DFT results

- Nb15C8Sb in Cm: r2SCAN meta-GGA bulk modulus 203 GPa
- MoCr7Ho8O32 in I222: r²SCAN+U bulk modulus 142 GPa
- SrNiTeO6 in P312: r2SCAN meta-GGA bulk modulus 112 GPa
- Al4ZnNi2Zr in I4/mmm: r2SCAN meta-GGA bulk modulus 130 GPa
- Ti8O13 in P-1: r2SCAN meta-GGA bulk modulus 198 GPa
- MgHgSe2 in Pmn21: r2SCAN meta-GGA bulk modulus 49 GPa
- AlHo3C3 in Pmma: r²SCAN+D4 bulk modulus 94 GPa
- MgAg7 in Fm-3m: r2SCAN meta-GGA bulk modulus 95 GPa
- AlSiTe3 in P-31m: r²SCAN+D4 bulk modulus 28 GPa
- Bi5HfLa3 in P6_3/mcm: r²SCAN+rVV10 bulk modulus 61 GPa
- Ta3TiN4 in Pm-3m: r2SCAN meta-GGA bulk modulus 341 GPa
- In4Ag8Sr in I4/mmm: r2SCAN meta-GGA bulk modulus 71 GPa
- sulvanite-type VCu3Se4: DFT (PBEsol) bulk modulus 41 GPa
- Sc2BaO4 in C2/c: r2SCAN meta-GGA bulk modulus 129 GPa
- Nd2Te5 in Cmcm: r²SCAN+rVV10 bulk modulus 48 GPa
- Cr3KS5 in C2/m: r²SCAN+rVV10 bulk modulus 62 GPa